{"compound": "C-type Y2O3", "system": "vacancy on the Y sublattice adjacent to an Al substitutional on Y, charge -3, on the Y site with 6 O at 2.28 Å and the Y site with 6 O at 2.25 to 2.33 Å, atom: O with 3 Y at 2.14 to 2.25 Å, 2.6 Å from the defect", "method": "HSE06 ΔSCF on r2SCAN geometries", "remark": "such values missed their lab check", "O 1s BE shift vs. pristine crystal [eV]": -1.51}
{"compound": "pristine Ir(111)", "system": "O atom (in O3Ru; bonded to Ru) of the adsorbed product of the step RuO4 → RuO3* + O*, at a coverage of 0.98/nm²", "method": "r2SCAN ΔSCF on r2SCAN+rVV10 geometries", "remark": "not checked against measurements; the product may have lower forms", "ΔBE(O 1s) vs. O bonded to Ru in RuO4(g) (adsorbate-free surface work function Φ added) [eV]": -4.47, "O 1s BE shift, initial-state part (adsorbate-free surface WF added, reference: O bonded to Ru in gas-phase RuO4) [eV]": -0.94, "electronic relaxation part of the work-function-corrected oxygen 1s XPS shift vs. O attached to Ru in RuO4 vapour (Φ of the adsorbate-free surface added) [eV]": -3.53}
{"compound": "indium zinc oxide (amorphous, 1 In per 5 Zn)", "system": "O atom (neighbours Zn at 1.94 Å (which has 4 O), Zn at 1.95 Å (4 O), Zn at 2.09 Å (5 O), In at 2.15 Å (5 O)), quenched, defect-free, sample ID 4", "method": "LAK ΔSCF on r2SCAN geometries", "remark": "not checked against measurements; a learned potential made the glass", "ΔEB(O 1s) with respect to the pristine-film O average [eV]": -0.14}
{"compound": "indium gallium oxide (amorphous, 1 In per 2 Ga)", "system": "O atom (neighbours Ga at 1.75 Å (which has 3 O), In at 2.15 Å (5 O), In at 2.26 Å (7 O); 2.79 Å from the defect) at an O vacancy (charge +2; the missing O was bonded to 2 Ga; nearest metals Ga at 2.2 Å, Ga at 2.7 Å, Ga at 2.9 Å, In at 3.4 Å and In at 3.5 Å)", "method": "r2SCAN ΔSCF", "remark": "not checked against measurements; a learned potential made the glass; without the cell's charged background, about 0.2 eV higher per unit of positive charge", "ΔEB(O 1s) with respect to the pristine-film O average [eV]": 0.24}
{"compound": "amorphous In-Ga oxide (In:Ga = 2:1)", "system": "O atom (neighbours Ga at 1.91 Å (which has 6 O), Ga at 1.98 Å (5 O), In at 2.05 Å (5 O), In at 2.55 Å (6 O); 2.38 Å from the defect) at an O vacancy holding one H (charge -1; as H on metal; the missing O was bonded to 2 In and 1 Ga; nearest metals Ga at 1.9 Å, In at 2.1 Å, In at 2.3 Å, In at 3.2 Å and Ga at 3.3 Å)", "method": "HSE06 ΔSCF on r2SCAN geometries", "remark": "not checked against measurements; a learned potential made the glass; metals trap two of the electrons, and in HSE06 such forms are almost never as stable as charge +1; without the cell's charged background, about 0.2 eV higher per unit of positive charge", "ΔEB(O 1s) with respect to the pristine-film O average [eV]": -0.13}
{"compound": "amorphous HfO2 on amorphous InGaZnO4", "system": "O atom (bonded to 2 Hf at 1.98 Å with an angle of 169°; 1.0 Å from the defect's centre; 2.4 Å into the amorphous HfO2 from the interface) at an O vacancy (charge 0; 1.9 Å into the amorphous HfO2 from the interface) in a stack", "method": "PBEsol ΔSCF on HSE06 geometries", "remark": "atoms' shifts narrowly missed their lab check; one small model of the interface; includes a wider rearrangement of the stack; atoms move off their sites; the carrier is trapped on other atoms nearby", "O 1s BE shift vs. the same atom without the defect [eV]": -0.19, "ΔEB^initial(O 1s) vs. the same atom without the defect [eV]": -0.09, "screening part of the defect-induced O 1s core-level shift (same atom, with vs. without the defect) [eV]": -0.10}
{"compound": "(001)Si/SiO2 structure", "system": "O atom (bonded to 2 Si at 1.61 to 1.65 Å with an angle of 153°; 3.5 Å from the defect's centre; 0.4 Å into the amorphous SiO2 from the interface) at a Si dangling bond (backed by three Si) (charge 0; spin moment 1 μB; 0.8 Å into the Si from the interface) in a stack", "method": "HSE06 ΔSCF", "remark": "atoms' shifts narrowly missed their lab check; one small model of the interface; the mean of any spin-split line", "core-level shift (CLS) of O 1s from its mean binding energy inside the pristine (defect-free) amorphous SiO2 [eV]": -1.03}
{"compound": "(001) silicon with HfO2 over an interlayer of SiO2", "system": "O atom (bonded to 2 Si at 1.62 to 1.70 Å and 1 Hf at 2.42 Å; 2.5 Å from the defect's centre; 0.9 Å into the amorphous SiO2 from the SiO2/HfO2 interface nearest the channel's upper face) at an O vacancy (charge 0; 1.6 Å into the amorphous SiO2 from the SiO2/HfO2 interface nearest the channel's upper face) in a stack", "method": "PBEsol ΔSCF on HSE06 geometries", "remark": "atoms' shifts narrowly missed their lab check; one small model of the interface", "O 1s BE shift vs. the same atom without the defect [eV]": 1.89, "ΔEB^initial(O 1s) vs. the same atom without the defect [eV]": 1.84, "screening part of the defect-induced O 1s core-level shift (same atom, with vs. without the defect) [eV]": 0.05}
{"compound": "(001)Ge/GeO2 structure", "system": "O atom (bonded to 1 H at 1.00 Å and 2 Ge at 1.85 to 1.93 Å; bonded to the added H; 1.7 Å into the amorphous GeO2 from the interface) at interstitial H (charge +1; 1.7 Å into the amorphous GeO2 from the interface) in a stack", "method": "PBEsol ΔSCF on HSE06 geometries", "remark": "atoms' shifts narrowly missed their lab check; one small model of the interface", "O 1s BE shift vs. the same atom without the defect [eV]": 2.43, "ΔEB^initial(O 1s) vs. the same atom without the defect [eV]": 2.13, "screening part of the defect-induced O 1s core-level shift (same atom, with vs. without the defect) [eV]": 0.30}
{"compound": "indium zinc oxide (amorphous, 1 In per 2 Zn)", "system": "O atom (neighbours Zn at 1.83 Å (which has 3 O), Zn at 2.07 Å (4 O), Zn at 2.08 Å (4 O), Zn at 2.09 Å (4 O); 2.38 Å from the defect) at an O vacancy (charge +2; the missing O was bonded to 1 In and 3 Zn; nearest metals Zn at 2.1 Å, Zn at 2.3 Å, In at 2.6 Å, Zn at 2.9 Å and Zn at 2.9 Å)", "method": "r2SCAN ΔSCF", "remark": "not checked against measurements; a learned potential made the glass; without the cell's charged background, about 0.2 eV higher per unit of positive charge", "ΔEB(O 1s) with respect to the pristine-film O average [eV]": 0.57}
{"compound": "TaN(001)/m-HfO2(001)/TaN(001) stack", "system": "O atom (bonded to 2 Hf at 1.90 to 1.95 Å with an angle of 140°; 2.5 Å from the defect's centre; 2.7 Å into the monoclinic HfO2(001) from the electrode's outer plane) at an O vacancy (1.9 Å into the monoclinic HfO2(001) from the electrode's outer plane) in a stack", "method": "PBEsol ΔSCF on r2SCAN geometries", "remark": "atoms' shifts narrowly missed their lab check; one small model of the interface; the stack has a lower, rebuilt form; atoms move off their sites", "O 1s BE shift vs. the same atom without the defect [eV]": -0.31, "ΔEB^initial(O 1s) vs. the same atom without the defect [eV]": -0.08, "screening part of the defect-induced O 1s core-level shift (same atom, with vs. without the defect) [eV]": -0.23}
{"compound": "amorphous indium gallium zinc oxide with an atomic ratio of In:Ga:Zn = 3:1:1", "system": "O atom (of a hydroxyl; neighbours Zn at 1.97 Å (which has 4 O), In at 2.17 Å (6 O), In at 2.60 Å (6 O); H at 0.975 Å; 0.98 Å from the defect) at interstitial H (charge -1; as a hydroxyl; nearest metals Zn at 2.4 Å, In at 2.6 Å, Ga at 2.6 Å, In at 2.7 Å and In at 2.9 Å)", "method": "LAK ΔSCF on r2SCAN geometries", "remark": "a learned potential made the glass; metals trap two of the electrons, and in HSE06 such forms are almost never as stable as charge +1; includes a lasting rearrangement of the glass; without the cell's charged background, about 0.2 eV higher per unit of positive charge", "ΔEB(O 1s) with respect to the pristine-film O average [eV]": 1.36}
{"compound": "α-cristobalite SiO2(101) with 4.9 single silanols per nm²", "system": "O atom (in C4H13N2O3Si; bonded to 2 O) of the adsorbed product of the step O-SiH(NMe2)2* + O3 → O-SiH(NMe2)(NMeCH2-OOOH)* (earlier: SiH(NMe2)3 binds at O-H and loses NMe2 as HNMe2), coverage 0.61 per nm²", "method": "r2SCAN ΔSCF on r2SCAN+rVV10 geometries", "remark": "not checked against measurements; the product may have lower forms; less sure, as electrons probably drifted into a level that the hole pulls down", "ΔEB(O 1s) vs. gaseous O3 (O bonded to 2 O) [eV]": -6.81, "core-hole screening contribution to the O 1s shift relative to O bonded to 2 O in the gas-phase O3 molecule [eV]": -2.28}
{"compound": "amorphous HfO2 on amorphous In2O3", "system": "O atom (bonded to 1 O at 1.45 Å, 1 Hf at 2.11 Å and 1 In at 2.17 Å; 4.5 Å from the defect's centre; 0.2 Å into the amorphous In2O3 from the interface) at Al on In's site with added H (charge +3; 4.1 Å into the amorphous In2O3 from the interface) in a stack", "method": "HSE06 ΔSCF", "remark": "atoms' shifts narrowly missed their lab check; one small model of the interface; includes a wider rearrangement of the stack", "O 1s BE shift vs. the same atom without the defect [eV]": 3.24}
{"compound": "gallium zinc oxide (amorphous, 1 Ga per 5 Zn)", "system": "O atom (neighbours Ga at 1.81 Å (which has 4 O), Zn at 1.95 Å (4 O), Zn at 1.95 Å (4 O); 3.18 Å from the defect) at an O vacancy holding one H (charge +1; as H on metal; the missing O was bonded to 1 Ga and 3 Zn; nearest metals Zn at 1.7 Å, Zn at 2.1 Å, Zn at 2.2 Å, Ga at 3.0 Å and Zn at 3.4 Å)", "method": "LAK ΔSCF on r2SCAN geometries", "remark": "not checked against measurements; a learned potential made the glass; without the cell's charged background, about 0.2 eV higher per unit of positive charge", "ΔEB(O 1s) with respect to the pristine-film O average [eV]": -0.33}
{"compound": "indium zinc oxide (amorphous, 5 In per 1 Zn)", "system": "O atom (of a hydroxyl; neighbours Zn at 2.17 Å (which has 5 O), In at 2.19 Å (5 O), In at 2.34 Å (6 O); H at 0.969 Å; 0.97 Å from the defect) at interstitial H (charge +1; as a hydroxyl; nearest metals Zn at 2.5 Å, In at 2.6 Å, In at 2.6 Å, In at 3.0 Å and Zn at 3.2 Å)", "method": "HSE06 ΔSCF on r2SCAN geometries", "remark": "a learned potential made the glass; without the cell's charged background, about 0.2 eV higher per unit of positive charge", "ΔEB(O 1s) with respect to the pristine-film O average [eV]": 2.19}